Simulation summary

compound  symmetry  case  theory  calculated Kane energy at the minimum direct band gap [eV]
K$_2$PdF$_4$ (potassium tetrafluoropalladate(II))  C2/m  -  r²SCAN  0.00
rock-salt silver monochloride  Fm$\bar{3}$m  gap: HSE06, wavelength: 589, thickness: 500  r²SCAN+rVV10  2.41
Au$_3$KTe$_2$  P$\bar{3}$m1  -  r²SCAN+rVV10  2.42
B$_2$Ba$_3$O$_{12}$Ti$_3$  P$\bar{6}$2m  -  r²SCAN  0.72
WO$_2$Cl$_2$ (tungstyl chloride)  Fmm2  -  r²SCAN+D4  1.43
Br$_2$S$_2$Sn$_3$  C2/m  -  r²SCAN+rVV10  1.20
ilmenite-type CuO$_3$V  R$\bar{3}$  gap: HSE06, wavelength: 589, thickness: 500  r²SCAN  0.07
InGa2Se3  C2/m  -  r²SCAN+rVV10  2.65
CuKS  Pnma  -  r²SCAN+rVV10  2.34
BNb$_2$O$_{11}$Sb$_3$  P$\bar{1}$  -  r²SCAN  0.00
HfN$_2$O$_3$Ti$_2$  Cmcm  -  r²SCAN  1.43
AuCaCl$_3$  P2/m  gap: HSE06, wavelength: 589, thickness: 500  r²SCAN+rVV10  0.18